HfTi3Cu2 (space group P4mm), (110) surface, 6.3 Å film; HSE06; work function: 3.94 eV